Simulation summary

With optPBE-vdW, we obtain for LaCrF6 [Fm-3m] a calculated energy band gap of 2.28 eV. Calculations on CsHg₂TlTe₄ [No. 23] with CAM-B3LYP yield a calculated energy band gap of 4.03 eV. Calculations on a (100) film of Au8Ag3 (about 13 Å thick ({510} on the underlying cubic axes)) with HISS yield a calculated energy band gap of 0.00 eV. With vdW-DF2, we obtain for LaAu₂In₂(100) surface [No. 139] (6.5 Å thick) a calculated energy band gap of 0.00 eV. Calculations on a film, in (100) orientation, of CsCdAs (about 9 Å thick, orientation given in the ordered crystal's axes, with antimony in place of the outermost arsenic) with HISS yield a calculated energy band gap of 1.03 eV. With DFT-PBEsol, we obtain for MnCo₃Al₂(101) surface [No. 123] (8.0 Å thick) a calculated energy band gap of 0.00 eV. With AM05, we obtain for the (10-10) surface of La6GaSn2 [P-62m] (7.1 Å film) a calculated energy band gap of 0.00 eV. Calculations on the (101) surface of CuAl5 [P4/mmm] (10.9 Å film) with HISS yield a calculated energy band gap of 0.00 eV. Calculations on the (010) surface of CaMg2Ir [Cmcm] (10.2 Å film) with DFT (r2SCAN) yield a calculated energy band gap of 0.00 eV. Calculations on ScU₃Re₈ [No. 156] with DFT (LDA) yield a calculated energy band gap of 0.00 eV. Calculations on Hf₅TiN₅(100) surface [No. 12] (4.7 Å thick) with HSEsol yield a calculated energy band gap of 0.00 eV. Calculations on the (10-10) surface of SrLa2 [P-3m1] (13.1 Å film) with HSE12s yield a calculated energy band gap of 0.00 eV. Calculations on a film, in (001) orientation, of HfVO₄ (t_film ≈ 10 Å, surface ∥ parent {110}_tet, Se replacing the outermost O) with hybrid DFT (HSE06) yield a calculated energy band gap of 0.00 eV. Calculations on an ultrathin sheet of Mg₂VI₆ [No. 12] (2 ML) with HSE12 yield a calculated energy band gap of 4.42 eV. With DFT-PBEsol, we obtain for Ti₂C [No. 164] a calculated energy band gap of 0.00 eV. With hybrid DFT (HSE06), we obtain for a (11-20) film of Ti2InN (about 9 Å thick (on the ordered crystal's own axes), with Sc for the outermost In) a calculated energy band gap of 0.00 eV. With hybrid DFT (HSE06), we obtain for L12 Pd₃Ag(311) surface (10.6 Å thick) a calculated energy band gap of 0.00 eV. Calculations on Zr₃Co₄Ge₄ [No. 71] with DFT-PBEsol yield a calculated energy band gap of 0.00 eV. With DFT (r2SCAN), we obtain for the (11-20) surface of LaSc2NO2 [P-3m1] (4.8 Å film) a calculated energy band gap of 0.00 eV. With DFT (LDA), we obtain for Hf₂SeTe₃ [No. 6] a calculated energy band gap of 0.00 eV. With DFT (r2SCAN), we obtain for Ag₂CuSbSe₄(100) surface [No. 121] (5.7 Å thick) a calculated energy band gap of 0.00 eV. With r2SCAN+D3(BJ)-ATM, we obtain for an ultrathin sheet of Hf₂ZrTaS₈ [No. 12] (1-layer slab) a calculated energy band gap of 0.00 eV. With hybrid DFT (HSE06), we obtain for a film, in (100) orientation, of SrCu₂As₂ (film thickness ~11 Å, plane indexed on the ordered lattice) a calculated energy band gap of 0.00 eV. With DFT (r2SCAN), we obtain for HgInPSe(112̄0) surface [No. 160] (10.5 Å thick) a calculated energy band gap of 1.08 eV. With MS1, we obtain for In₂AlAs₃ [No. 164] a calculated energy band gap of 0.00 eV. With HISS, we obtain for IrPTe(010) surface [No. 29] (18.2 Å thick) a calculated energy band gap of 1.61 eV. Calculations on MgGa [No. 2] with DFT (LDA) yield a calculated energy band gap of 0.00 eV. Calculations on a (11-20) film of SrPdSb (about 9 Å thick (on the ordered crystal's own axes)) with PBEsol+DMFT yield a calculated energy band gap of 0.00 eV. Calculations on Sc₃Ni₃LiZn₂Al₃ [No. 44] with hybrid DFT (HSE06) yield a calculated energy band gap of 0.00 eV. Calculations on the (001) surface of NiCuAl [Cmcm] (5.7 Å film) with HSE12s yield a calculated energy band gap of 0.00 eV. With hybrid DFT (HSE06), we obtain for Pd₃Ni [No. 139] a calculated energy band gap of 0.00 eV. With PBEsol+DMFT, we obtain for Fe₆Ge₂P [No. 189] a calculated energy band gap of 0.00 eV.